Simulation summary

At the r2SCAN+rVV10 level, a parallel bilayer of WS2 with its upper layer shifted 5/12 of the cell's long diagonal from AbA AbA stacking (sites lettered from the bottom, anions in capitals, AbA BcB is at 1/3) (remark: not checked against measurements) shows an energy relative to AbA BcB stacking of 7.86 meV per unit cell, an interlayer distance between facing atomic planes of 3.194 Å and an electrostatic potential jump from the vacuum below to the vacuum above of -34.2 mV.

According to PBEsol ΔSCF on r2SCAN+rVV10 geometries, a surface Hf atom (bonded to 6 O, and to Cl of the adsorbate; 1.7 Å below the adsorbate-free surface's top heavy atom) beside reacted SiH3Cl (split into SiH3 (on Hf and O) and Cl (on Hf)) on OH-terminated m-HfO$_2$(-111) (terminal OH: 2.3 nm⁻², bridging OH: 2.3 nm⁻²) (coverage 0.76 per nm²) (remark: its lab check passed, but had no case like this; other products may be lower; less sure for a transition metal in a compound) has a Hf 4f7/2 BE shift from the substrate signal of 0.09 eV.

According to r2SCAN+rVV10, the reaction BH2* → BH* + H* (decomposition of an adsorbed fragment; the group's H moves to a surface Si atom that is three or more bonds from its site, and its B atom bonds to a surface Si atom that is two bonds from its site) at the two atoms of one dimer (Si-BH2 and Si-H) on otherwise clean Si(001) 2×1 surface with one P atom in the nearest equivalent outermost-layer site not bonded to the site (2.36 nm² cell) (remark: a bare dimer is flat rather than buckled in some state; its electronic state is in doubt; the surface rearranged as it relaxed) has a transition-state interatomic distance of the H–Si bond made in the reaction of 1.67 Å, a transition-state interatomic distance of the B–Si bond made in the reaction of 3.68 Å, a d(B–H) at the TS (bond cleaved) of 1.88 Å and a lower bound on the imaginary frequency of the transition state of 1036 cm-1.

According to LC-ωPBE-D3(BJ)/SMD//B3LYP-D4, the hydrolysis of the Si–C bond in Si(OH)$_3$-CH(SiH$_3$)$_2$ (a cluster model of SiC or SiCO) by water in aqueous solution (3 further explicit waters, in pure water, associative path) (remark: this method missed its lab check; in ωB97M-V/SMD it lies below a neighboring minimum, so is no barrier from that side) has a Gibbs energy change at 25 °C on going from the separated reactants to transition state 1 (Si-O formation accompanied by 2 H transfers) of 95.2 kJ mol⁻¹.

According to r2SCAN meta-GGA, Sc on Si's site next to interstitial H in 4H-SiC [P63mc] (4H polytype, charge 0, Cs symmetry, local vibrational mode: the 2nd highest of 4, a bend or wag of H across its bond to C) has a mode kinetic energy fraction on the defect H of 0.90 and a vibration angle of the defect's H atom with respect to the c-axis of 23 deg.

According to transition-state theory on r2SCAN+rVV10, MoO2Cl2 adsorbed on a full inhibitor layer of (dimethylamino)trimethylsilane (bound by SiMe3(NMe2) + H* → SiC3H9* + C2H7N; 2.7 per nm²), less one molecule per cell, on amorphous WO$_3$ with 4.1 × 10¹⁴ OH/cm² (model of W native oxide) (1.46 nm² cell, gas at 10 Pa) (remark: not checked against measurements; one patch of a glass that a learned potential made; with estimated vibrations) has a log10(equilibrium coverage) of the molecularly adsorbed species at 400 °C, as a fraction of sites and with reactions neglected of -8.4.

At the ωB97M-V//ωB97X-D3(BJ) level, the gas-phase DEA reaction TaH$_2$Cl$_3$ + e⁻ → TaH$_2$Cl$_2$⁻ + Cl (remark: not checked against measurements) shows a thermochemical threshold E$_{th}$(0 K) of 2.64 eV.

According to HSE06 ΔSCF, a Si atom (bonded to 2 O at 1.60 to 1.63 Å, 1 N at 1.74 Å and 1 Si at 2.43 Å; 1.5 Å from the defect's centre; 1.8 Å into the amorphous SiO2 from the interface at the Si face (0001) of 4H-SiC) at an O vacancy (charge 0; 2.0 Å into the amorphous SiO2 from the interface at the Si face (0001) of 4H-SiC) in a stack of N-incorporated SiO$_2$ on the polar surfaces of 4H-SiC (remark: atoms' shifts narrowly missed their lab check; one small model of the interface; the frozen core made Si's shifts 12% too large in test molecules; includes this model's interface dipole) has a ΔE$_B$(Si 2p) relative to the mean E$_B$ inside the 4H-SiC without the defect of 1.22 eV.

At the PBEsol on HSE06 geometries level, substitutional gallium on the silicon site complexed with a hydrogen interstitial (Ga$_{\mathrm{Si}}$–H$_{\mathrm{i}}$) in α-quartz silica (charge -1, spin 1/2, about C1 symmetry, nucleus: O with 1 Si at 1.58 Å and 1 Ga at 1.84 Å, 1.84 Å from the atom with the most spin) (remark: this charge is never the stable one) shows a ¹⁷O Fermi contact term of -63.0 MHz, a ¹⁷O dipolar hyperfine coupling T (A∥ = a$_{iso}$ + 2T) of -13.2 MHz, a nuclear quadrupole coupling constant of ¹⁷O of -3.55 MHz and a Voronoi spin population of the atom of 0.087 electrons.

According to a mean-field microkinetic model on rev-vdW-DF2 (worse than guessing on published processes), thermal ALD of CoSi2 on Si-terminated CoSi2(111) from Co(Me-amd)2, then SiH2Cl2 (doses: 10 Pa for 2 s then 100 Pa for 10 s, with 5 s purges, Me-amd: N,N'-dimethylacetamidinate) (remark: this model missed its lab check; growth from the precursor alone may be false; the precursor already loosens a ligand as it lands; the model has no sink for the precursor's carbon, so any that stays limits growth; saturation is unsure, as dense layers rebuild the surface; unlimited, CVD-like growth from an endless supply of gas, off the film's composition, with solid C favoured) has a net Co GPC at 300 °C of 4.3 atoms/nm², a net Si GPC at 300 °C of 2.2 atoms/nm², a net Co GPC at 400 °C of 81 atoms/nm² and a net Si GPC at 400 °C of 10 atoms/nm².

At the r2SCAN-D4/SMD//B3LYP-D4 with 12 explicit outer waters level, the aqueous equilibrium [Ru(NH3)2(H2O)4]³⁺ ⇌ [Ru(NH3)2(OH)(H2O)3]²⁺ + H⁺ (remark: the same calculation in ωB97M-V/SMD missed its lab check; the method's mean absolute error on like measurements is 2.6 log units) shows an acid dissociation exponent at 25 °C of -0.1.

According to LAK on r2SCAN geometries, a Zn atom (bonded to 4 O; 3.67 Å from the defect) at interstitial H (charge -1; as H on metal; nearest metals Ga at 1.7 Å, Zn at 1.9 Å, Ga at 2.4 Å, Ga at 2.6 Å and Ga at 3.2 Å) in amorphous phase of InGaZnO$_4$ (3 K/ps quench) (remark: such values missed their lab check; a learned potential made the glass; usually not the lowest form at this charge) has a ⁶⁷Zn quadrupole coupling C_Q (eQV_zz/h) of 24.9 MHz.

According to rev-vdW-DF2, CH$_2$C(C)C(C)CH adsorbed on the Ru(10-11) surface has a closest C(ads)–Ru(surf) contact of 2.04 Å, a longest intra-adsorbate C-C bond length of 1.49 Å and a length of the C–H bond in the adsorbed state of 1.10 Å.

At the r2SCAN-D4//ωB97X-D3(BJ) level, the gas-phase ion-pair formation e⁻ + SiH3(OtBu) → SiH3⁻ + OtBu⁺ (rearranged) + e⁻ (remark: not checked against measurements) shows a thermochemical threshold E$_{th}$(0 K) of 9.06 eV.

At the RPBE level, a lone ruthenium adatom on a pseudomorphic Au monolayer film on W(110) (remark: the same calculation in r2SCAN+rVV10 missed its lab check on metal adatoms; the added element's arrangement is assumed) shows an energy of adsorption from the free atom (negative for stable adsorption) of -2.806 eV.

According to HSE06 hybrid DFT, wurtzite GaN with Ca on 8.33% of the cation sites and Sn on 8.33% of the cation sites (stress-free, one quasi-random Ga40Ca4Sn4N48 cell) (remark: not checked against measurements) has a static k value perpendicular to the c-axis at fixed strain of 9.89 and an ε$_{33}$^S (static) of 11.50.